Calculations on Ta3B2 [P4/mbm] with rev-vdW-DF2 yield an average DOS within approximately ±0.4 eV of the Fermi level of 0.293 states/eV per atom.
Calculations on substitutional Ge on the Al site in cubic Y4RhAl [F-43m, No. 216] (on 1 of 4 sublattice sites) with MS0 yield an average DOS within approximately ±0.4 eV of the Fermi level of 0.762 states/eV per atom.
Calculations on a neutral vacant Ta site (site 3 of 4) in cubic Ta15Ru [Pm-3m, No. 221] (32-atom supercell) with r²SCAN+D3(BJ) yield an average DOS within approximately ±0.4 eV of the Fermi level of 1.057 states/eV per atom.
With r²SCAN+SOC, we obtain for a neutral vacant Pd site in rhombohedral BaSrPdAl [R3m, No. 160] (28-atom supercell) an average DOS within approximately ±0.4 eV of the Fermi level of 0.889 states/eV per atom.